First-principles data

crystal, system, functional, remark, result
substitutional Al on the Si site near the interface of SiO2 on the polar faces of Al0.25Ga0.75N, "5.7 Å into the amorphous SiO2 from interface 2, the N face, (000-1), of Al0.25Ga0.75N against SiO2, at a site bonded to 4 O", r2SCAN, one site in one model; the same calculation in HSE06 missed its lab check, energy of the 0/-1 transition level relative to the valence-band edge of Al0.25Ga0.75N 0.34 eV
an N dangling bond (backed by two Si) with added F near the interface of Si3N4 on the polar faces of Al0.25Ga0.75N, "1.8 Å into the amorphous Si3N4 from interface 2, the N face, (000-1), of Al0.25Ga0.75N against Si3N4", HSE06, one site in one model; a lower structure may be missing; the passivant doesn't stay bonded at the defect; the defect moves or rebonds away from this site; a nearby site is lower; a lower state of another sort isn't counted; this method missed its lab check, energy of the 0/-2 transition level relative to the valence-band edge of Al0.25Ga0.75N 1.71 eV